First-principles data

We ran HSE06 on r2SCAN+rVV10 geometries on perovskite CaTiO3 with 5 Sn for Ti in 8 formula units (one quasi-random cell, stress-free) (remark: not checked against measurements) and found that its energy relative to 0.375 perovskite CaTiO3 + 0.625 perovskite CaSnO3 is 39.1 meV per formula unit.